DFT results

PBEsol + Boltzmann transport with a constant mean free path run on HfAu3 (space group Pmmn), r2SCAN structure, axes a < c < b (remark: not checked against measurements) finished: orbital contribution to the transverse MR ratio (3-axis avg., B·λ = 100 T·nm) = 1.8 %, orbital contribution to the transverse MR ratio (3-axis avg., B·λ = 1000 T·nm) = 37 %, ordinary (orbital) longitudinal magnetoresistance averaged over three axes at a field–mean-free-path product of 100 T nm = 0.89 %, ordinary (orbital) longitudinal magnetoresistance averaged over three axes at a field–mean-free-path product of 1000 T nm = 14 %